sillimanite (Al2SiO5) [Pnma] / r²SCAN / net magnetic moment: 0.00 μB/atom